When the reaction MnO(OH)(g) + e⁻ → Mn(OH)⁺(g) + O(g) + 2e⁻ is calculated with PBE0-D3(BJ)//ωB97X-D3(BJ) (remark: not checked against measurements), the Eth (thermochemical, 0 K) is 11.56 eV.
When the reaction Hf* + 4 F* + 2 Zn(C2H5)2(g) → Hf vacancy + HfF2(C2H5)2(g) + 2 ZnF(C2H5)(g) at a top Hf atom (originally bonded to 5 F and 1 O) on a-HfO2 surface, F surface density 6.7 nm⁻² (cell area 1.19 nm²) is calculated with HSE06-D3(BJ)//r2SCAN+rVV10 (remark: r2SCAN+rVV10 missed its lab check on which materials etch; one patch of a glass that a learned potential made; the surface is metastable, as it has a lower form), the energy change of the overall reaction per etched atom is 6.17 eV.
When a Zn atom (bonded to 4 O; 2.79 Å from the defect) at interstitial H (charge -1; as a hydroxyl; nearest metals Zn at 2.4 Å, Zn at 2.5 Å, Zn at 2.6 Å, Zn at 2.8 Å and Ga at 2.8 Å) in amorphous gallium-zinc oxide (2:1 Ga:Zn) is calculated with LAK on r2SCAN geometries (remark: such values missed their lab check; a learned potential made the glass; metals trap two of the electrons, and in HSE06 such forms are almost never as stable as charge +1; includes a lasting rearrangement of the glass), the ⁶⁷Zn NMR quadrupolar coupling parameter C_Q is 11.9 MHz.
When the bond scission of adsorbed CH2CHCHCHO that gives CH2CHCHCO* and H* on ruthenium (0001) is calculated with harmonic transition-state theory on RPBE//rev-vdW-DF2, the 200 °C forward rate constant, log10(k/s⁻¹) is 11.0, the 300 °C forward rate constant, log10(k/s⁻¹) is 11.4, the 400 °C forward rate constant, log10(k/s⁻¹) is 11.6 and the base-10 logarithm of the per-site reverse rate constant in s⁻¹ at 300 °C and unit coverages is 7.9.
When CaAu2 [Imma] (r2SCAN structure, axes a < b < c) is calculated with HSE06 + Boltzmann transport with a constant mean free path (remark: the same calculation in r2SCAN missed its lab check), the ordinary RH at 295 K (H ∥ a, low-field limit, negative if electron-like) is -6.90 ×10⁻¹⁰ m³/C, the ordinary Hall coefficient R0 at 295 K in a weak field parallel to b (negative for electron-like carriers) is -2.77 ×10⁻¹⁰ m³/C, the low-field ordinary RH (295 K, H ∥ c) is -3.84 ×10⁻¹⁰ m³/C and the ordinary RH at 295 K (low-field limit, directional average, negative if electron-like) is -4.50 ×10⁻¹⁰ m³/C.
We ran r2SCAN+rVV10 on a slab model of the orthorhombic Pca21 HfO2 (001) surface (free-standing, 6 cation layers) ([001] polar axis, 1×2 in-plane cell, 2 × (OH⁻ added to the positive side, H⁺ to the negative side), 2 × Hf→La substitution and 1 × O vacancy in each 52 Å² cell, dopants at mid-thickness) (remark: not checked against measurements; the doped film is only metastable) and found that its La solution energy with hexagonal La2O3 as reactant and monoclinic HfO2 as product is 0.189 eV per La.
When ReY2C2 [Pnma, No. 62] (structure optimized with r2SCAN, axes chosen so that c > a > b) is calculated with DFT (PBEsol), the G/A (ballistic) across (001) is 0.234 ×10¹⁵ S/m², the G/A (ballistic) across (100) is 0.331 ×10¹⁵ S/m², the G/A (ballistic) across (010) is 0.230 ×10¹⁵ S/m², the G/A (ballistic) across (110) is 0.292 ×10¹⁵ S/m², the G/A (ballistic) across (101) is 0.300 ×10¹⁵ S/m² and the G/A (ballistic) across (011) is 0.254 ×10¹⁵ S/m².
We ran RPBE//rev-vdW-DF2 on H atom transfer from adsorbed CH3N to the Si-terminated Mo3Si(110) surface, leaving CH2N* (remark: not checked against measurements) and found that its reaction energy at infinite separation of the adsorbed species is 0.68 eV.